Compound, Symmetry, Method, Energy relative to the R3c phase [meV/atom]
LiTaO3, Pnma, DFT-PBE, 108.7